Computed values

Compound; Symmetry; Case; experimental value; Method; Remark; Result
CaCuP; P63/mmc; -; -; rSCAN; -; DOS within ~0.2 eV of EF 0.090 states/eV per atom
molybdenum(IV) oxide; P4_2/mnm; on the lattice of VO2; -; DFT-PBEsol; -; DOS within ~0.2 eV of EF 0.517 states/eV per atom
NiAgTe2; R-3m; -; -; DFT-HSE06; -; "DOS within ~0.2 eV of EF 0.484 states/eV per atom; mean Fermi velocity ⟨vF⟩ 6.341 10⁵ m/s"
SnPdTi6; Pm-3; -; -; SCAN+rVV10; -; DOS within ~0.2 eV of EF 1.019 states/eV per atom
Nb2PdNiZn2In2; P-4m2; -; -; DFT (LDA); -; DOS within ~0.2 eV of EF 0.851 states/eV per atom
Ga4BSb5; R3m; on the lattice of Al4BSb5; -; r²SCAN+SOC; -; DOS within ~0.2 eV of EF 0.023 states/eV per atom
V2TaSiC4; P3m1; -; -; DFT-PBEsol; -; DOS within ~0.2 eV of EF 0.610 states/eV per atom
CuMo7; P4/mmm; on the lattice of Mo7Ag; -; DFT-HSE06; -; DOS within ~0.2 eV of EF 0.679 states/eV per atom
Ti3Zn2In; P4/mmm; -; -; r²SCAN-L; -; DOS within ~0.2 eV of EF 1.074 states/eV per atom
CoMnLa2Si6; Amm2; -2.25% biaxial strain in the (001) plane, other dimensions held; -; MGGAC; -; DOS within ~0.2 eV of EF 0.405 states/eV per atom
Mn3Ge; I4/mmm; +0.5% biaxial strain in the (100) plane; unstrained Mn3Ge (D0_22, I4/mmm): ordered moment 3.4 μB (for Mn, 298 K, composition Mn3.4Ge, site I); DFT-PBEsol; not the ground state; "DOS within ~0.2 eV of EF 0.753 states/eV per atom; mean Fermi velocity ⟨vF⟩ 2.598 10⁵ m/s; spin polarization ratio near the Fermi energy -9.65 %; maximum local spin moment 1.783 μ_B; strain energy Es 0.489 meV per atom; mean in-plane normal stress in the tension-positive convention 1.227 GPa"
In3V4; P6/mmm; -; -; MS0; "not the ground state; doubtful"; DOS within ~0.2 eV of EF 0.966 states/eV per atom